{"formula": "CuAgAl2Se2Te2", "sg": "P1", "xc": "LDA", "ΔH_mix relative to CuAlSeTe (Cc) and AgAlSeTe (Cc) [meV per atom]": 5.322, "reciprocal of the direction-averaged inverse hole effective mass [m_0]": 0.261}